Simulation summary

According to SG4, Ge3 Hf3 Ti2 Zr1 in Amm2, No. 38 (remark: doubtful: it includes the strain energy of another functional's geometry) has an energy of mixing from HfTiGe and HfZrGe in the P-62m structure of 12.16 meV/atom.